Relaxed structures from a DFT study of an ordered alloy with B on 1 of 8 In sites in InP (F-43m); neutral In7BP8 cell of symmetry F-43m, in shear on (111) along [11-2]

They can include metastable forms, forms that only their symmetry keeps from distorting, and reference structures, such as a clean host or a free molecule. Many lattices were held, and may come from another functional.

The crystal with its guest (In7BP8), relaxed in RPBE with its shear strain held at 24.5% and its other strains free:
{"group": "Cm", "cell": {"a": 13.505, "b": 8.571, "c": 9.142, "beta": 132.12}, "sites": [["B", "2a", 0.4999, 0.5, 0.001], ["In", "2a", 0.4943, 0, 0.494], ["In", "2a", 0.4948, 0.5, 0.4946], ["In", "2a", 0.4975, 0, 0.9967], ["In", "4b", 0.2468, 0.2519, 0.9968], ["In", "4b", 0.2472, 0.2528, 0.4961], ["P", "2a", 0.3804, 0, 0.6322], ["P", "2a", 0.3812, 0, 0.13], ["P", "2a", 0.3963, 0.5, 0.1047], ["P", "2a", 0.3971, 0.5, 0.6894], ["P", "4b", 0.11, 0.2118, 0.1102], ["P", "4b", 0.1254, 0.2488, 0.6256]]}

The crystal with its guest (In7BP8), relaxed in RPBE with its shear strain held at 28% and its other strains free:
{"group": "Cm", "cell": {"a": 13.437, "b": 8.608, "c": 9.266, "beta": 133.31}, "sites": [["B", "2a", 0.4989, 0.5, 0.9994], ["In", "2a", 0.4925, 0, 0.4924], ["In", "2a", 0.4937, 0.5, 0.4932], ["In", "2a", 0.4971, 0, 0.9966], ["In", "4b", 0.2463, 0.2524, 0.9965], ["In", "4b", 0.2466, 0.2531, 0.4959], ["P", "2a", 0.3817, 0, 0.6339], ["P", "2a", 0.3824, 0, 0.1305], ["P", "2a", 0.3978, 0.5, 0.1038], ["P", "2a", 0.3988, 0.5, 0.6931], ["P", "4b", 0.1105, 0.2115, 0.1107], ["P", "4b", 0.1252, 0.2486, 0.6253]]}

The crystal with its guest (In7BP8), relaxed in RPBE with its shear strain held at 31.5% and its other strains free:
{"group": "Cm", "cell": {"a": 13.481, "b": 8.482, "c": 9.493, "beta": 133.92}, "sites": [["B", "2a", 0.4964, 0.5, 0.0117], ["In", "2a", 0.0032, 0, 0.4185], ["In", "2a", 0.0047, 0.5, 0.013], ["In", "2a", 0.4787, 0, 0.4752], ["In", "4b", 0.2209, 0.237, 0.972], ["In", "4b", 0.2657, 0.2637, 0.5273], ["P", "2a", 0.3662, 0.5, 0.0564], ["P", "2a", 0.3782, 0, 0.126], ["P", "2a", 0.3956, 0, 0.6554], ["P", "2a", 0.4336, 0.5, 0.7461], ["P", "4b", 0.116, 0.2455, 0.6137], ["P", "4b", 0.1191, 0.2116, 0.1358]]}

The crystal with its guest (In7BP8), relaxed in RPBE with its shear strain held at 29.75% and its other strains free:
{"group": "Cm", "cell": {"a": 13.408, "b": 8.622, "c": 9.33, "beta": 133.91}, "sites": [["B", "2a", 0.4983, 0.5, 0.9986], ["In", "2a", 0.4912, 0, 0.4912], ["In", "2a", 0.4928, 0.5, 0.4916], ["In", "2a", 0.4972, 0, 0.9972], ["In", "4b", 0.2459, 0.2526, 0.9961], ["In", "4b", 0.2464, 0.2532, 0.496], ["P", "2a", 0.3826, 0, 0.6352], ["P", "2a", 0.383, 0, 0.1309], ["P", "2a", 0.3985, 0.5, 0.1031], ["P", "2a", 0.3998, 0.5, 0.6953], ["P", "4b", 0.1111, 0.2112, 0.1113], ["P", "4b", 0.1248, 0.2486, 0.6249]]}

The crystal with its guest (In7BP8), relaxed in RPBE with its shear strain held at 29.75% and its other strains free:
{"group": "Cm", "cell": {"a": 13.508, "b": 8.483, "c": 9.421, "beta": 133.42}, "sites": [["B", "2a", 0.4952, 0.5, 0.0088], ["In", "2a", 0.0015, 0, 0.4206], ["In", "2a", 0.0024, 0.5, 0.0098], ["In", "2a", 0.4851, 0, 0.4827], ["In", "4b", 0.2235, 0.2369, 0.976], ["In", "4b", 0.2648, 0.2633, 0.5247], ["P", "2a", 0.366, 0.5, 0.0572], ["P", "2a", 0.3794, 0, 0.1289], ["P", "2a", 0.3931, 0, 0.6516], ["P", "2a", 0.4311, 0.5, 0.7409], ["P", "4b", 0.1163, 0.212, 0.1323], ["P", "4b", 0.1185, 0.2445, 0.6167]]}

The crystal with its guest (In7BP8), relaxed in RPBE with its shear strain held at 28.88% and its other strains free:
{"group": "Cm", "cell": {"a": 13.422, "b": 8.614, "c": 9.298, "beta": 133.61}, "sites": [["B", "2a", 0.4986, 0.5, 0.999], ["In", "2a", 0.4918, 0, 0.4917], ["In", "2a", 0.4932, 0.5, 0.4923], ["In", "2a", 0.4972, 0, 0.997], ["In", "4b", 0.2461, 0.2525, 0.9963], ["In", "4b", 0.2465, 0.2531, 0.496], ["P", "2a", 0.3822, 0, 0.6346], ["P", "2a", 0.3827, 0, 0.1307], ["P", "2a", 0.3981, 0.5, 0.1035], ["P", "2a", 0.3993, 0.5, 0.6943], ["P", "4b", 0.1109, 0.2114, 0.1111], ["P", "4b", 0.125, 0.2486, 0.6251]]}

The crystal with its guest (In7BP8), relaxed in RPBE with its shear strain held at 29.32% and its other strains free:
{"group": "Cm", "cell": {"a": 13.414, "b": 8.617, "c": 9.315, "beta": 133.74}, "sites": [["B", "2a", 0.4987, 0.5, 0.9993], ["In", "2a", 0.4911, 0, 0.491], ["In", "2a", 0.4929, 0.5, 0.4913], ["In", "2a", 0.4974, 0, 0.9971], ["In", "4b", 0.2458, 0.2525, 0.996], ["In", "4b", 0.2466, 0.2534, 0.4963], ["P", "2a", 0.3824, 0, 0.6349], ["P", "2a", 0.3827, 0, 0.1306], ["P", "2a", 0.3982, 0.5, 0.1033], ["P", "2a", 0.3999, 0.5, 0.6952], ["P", "4b", 0.1112, 0.2114, 0.1116], ["P", "4b", 0.1247, 0.2487, 0.6249]]}

The crystal with its guest (In7BP8), relaxed in RPBE with its shear strain held at 28.44% and its other strains free:
{"group": "Cm", "cell": {"a": 13.43, "b": 8.61, "c": 9.283, "beta": 133.46}, "sites": [["B", "2a", 0.4988, 0.5, 0.9993], ["In", "2a", 0.4921, 0, 0.492], ["In", "2a", 0.4934, 0.5, 0.4926], ["In", "2a", 0.4972, 0, 0.9969], ["In", "4b", 0.2462, 0.2524, 0.9963], ["In", "4b", 0.2466, 0.2531, 0.496], ["P", "2a", 0.382, 0, 0.6343], ["P", "2a", 0.3825, 0, 0.1307], ["P", "2a", 0.3979, 0.5, 0.1036], ["P", "2a", 0.3991, 0.5, 0.6938], ["P", "4b", 0.1108, 0.2114, 0.111], ["P", "4b", 0.125, 0.2486, 0.6252]]}

The crystal with its guest (In7BP8), relaxed in RPBE with its shear strain held at 28% and its other strains free:
{"group": "Cm", "cell": {"a": 13.545, "b": 8.484, "c": 9.354, "beta": 132.93}, "sites": [["B", "2a", 0.4956, 0.5, 0.0078], ["In", "2a", 0.0021, 0.5, 0.0086], ["In", "2a", 0.003, 0, 0.4255], ["In", "2a", 0.4858, 0, 0.4839], ["In", "4b", 0.226, 0.2383, 0.979], ["In", "4b", 0.2636, 0.2634, 0.5232], ["P", "2a", 0.3688, 0.5, 0.0613], ["P", "2a", 0.3786, 0, 0.1282], ["P", "2a", 0.3903, 0, 0.6481], ["P", "2a", 0.4283, 0.5, 0.736], ["P", "4b", 0.115, 0.2124, 0.1302], ["P", "4b", 0.1191, 0.2457, 0.6179]]}

The crystal with its guest (In7BP8), relaxed in RPBE with its shear strain held at 26.25% and its other strains free:
{"group": "Cm", "cell": {"a": 13.473, "b": 8.587, "c": 9.205, "beta": 132.72}, "sites": [["B", "2a", 0.4994, 0.5, 0.0002], ["In", "2a", 0.4933, 0, 0.4931], ["In", "2a", 0.4942, 0.5, 0.4938], ["In", "2a", 0.4973, 0, 0.9968], ["In", "4b", 0.2465, 0.2522, 0.9966], ["In", "4b", 0.2469, 0.2529, 0.4961], ["P", "2a", 0.3811, 0, 0.6331], ["P", "2a", 0.3817, 0, 0.1302], ["P", "2a", 0.397, 0.5, 0.1042], ["P", "2a", 0.398, 0.5, 0.6913], ["P", "4b", 0.1103, 0.2116, 0.1106], ["P", "4b", 0.1252, 0.2487, 0.6254]]}

The crystal with its guest (In7BP8), relaxed in RPBE with its shear strain held at 27.12% and its other strains free:
{"group": "Cm", "cell": {"a": 13.453, "b": 8.596, "c": 9.236, "beta": 133.0}, "sites": [["B", "2a", 0.499, 0.5, 0.9997], ["In", "2a", 0.4929, 0, 0.4925], ["In", "2a", 0.494, 0.5, 0.4935], ["In", "2a", 0.4972, 0, 0.9966], ["In", "4b", 0.2464, 0.2523, 0.9966], ["In", "4b", 0.2468, 0.253, 0.4959], ["P", "2a", 0.3814, 0, 0.6334], ["P", "2a", 0.382, 0, 0.1303], ["P", "2a", 0.3974, 0.5, 0.1042], ["P", "2a", 0.3984, 0.5, 0.6923], ["P", "4b", 0.1105, 0.2115, 0.1107], ["P", "4b", 0.1252, 0.2487, 0.6254]]}

The crystal with its guest (In7BP8), relaxed in RPBE with its shear strain held at 27.56% and its other strains free:
{"group": "Cm", "cell": {"a": 13.446, "b": 8.601, "c": 9.252, "beta": 133.15}, "sites": [["B", "2a", 0.4991, 0.5, 0.9997], ["In", "2a", 0.4922, 0, 0.492], ["In", "2a", 0.4938, 0.5, 0.4929], ["In", "2a", 0.4974, 0, 0.997], ["In", "4b", 0.2462, 0.2524, 0.9963], ["In", "4b", 0.2468, 0.2531, 0.4962], ["P", "2a", 0.3816, 0, 0.6339], ["P", "2a", 0.382, 0, 0.1302], ["P", "2a", 0.3975, 0.5, 0.1039], ["P", "2a", 0.3988, 0.5, 0.6931], ["P", "4b", 0.1107, 0.2115, 0.111], ["P", "4b", 0.125, 0.2488, 0.6251]]}

The crystal with its guest (In7BP8), relaxed in RPBE with its shear strain held at 27.12% and its other strains free:
{"group": "Cm", "cell": {"a": 13.561, "b": 8.49, "c": 9.317, "beta": 132.71}, "sites": [["B", "2a", 0.4955, 0.5, 0.0064], ["In", "2a", 0.0012, 0.5, 0.0068], ["In", "2a", 0.0045, 0, 0.4313], ["In", "2a", 0.4858, 0, 0.4847], ["In", "4b", 0.2282, 0.2397, 0.9815], ["In", "4b", 0.2623, 0.2637, 0.521], ["P", "2a", 0.3712, 0.5, 0.0651], ["P", "2a", 0.3784, 0, 0.1282], ["P", "2a", 0.3873, 0, 0.6451], ["P", "2a", 0.4263, 0.5, 0.732], ["P", "4b", 0.1143, 0.2128, 0.1283], ["P", "4b", 0.12, 0.2469, 0.6194]]}

The crystal with its guest (In7BP8), relaxed in RPBE with its shear strain held at 26.69% and its other strains free:
{"group": "Cm", "cell": {"a": 13.462, "b": 8.592, "c": 9.221, "beta": 132.85}, "sites": [["B", "2a", 0.4992, 0.5, 0], ["In", "2a", 0.4931, 0, 0.4928], ["In", "2a", 0.4941, 0.5, 0.4938], ["In", "2a", 0.4972, 0, 0.9966], ["In", "4b", 0.2464, 0.2523, 0.9966], ["In", "4b", 0.2469, 0.253, 0.496], ["P", "2a", 0.3813, 0, 0.6332], ["P", "2a", 0.3818, 0, 0.1303], ["P", "2a", 0.3972, 0.5, 0.1043], ["P", "2a", 0.3982, 0.5, 0.6918], ["P", "4b", 0.1104, 0.2116, 0.1106], ["P", "4b", 0.1253, 0.2487, 0.6255]]}

The crystal with its guest (In7BP8), relaxed in RPBE with its shear strain held at 26.69% and its other strains free:
{"group": "Cm", "cell": {"a": 13.568, "b": 8.491, "c": 9.298, "beta": 132.59}, "sites": [["B", "2a", 0.4958, 0.5, 0.0061], ["In", "2a", 0.0007, 0.5, 0.0056], ["In", "2a", 0.0042, 0, 0.433], ["In", "2a", 0.4865, 0, 0.4859], ["In", "4b", 0.2294, 0.24, 0.9827], ["In", "4b", 0.2616, 0.2637, 0.5199], ["P", "2a", 0.3722, 0.5, 0.0668], ["P", "2a", 0.379, 0, 0.1286], ["P", "2a", 0.3861, 0, 0.6436], ["P", "2a", 0.4251, 0.5, 0.7303], ["P", "4b", 0.1138, 0.2128, 0.1273], ["P", "4b", 0.1204, 0.247, 0.6202]]}
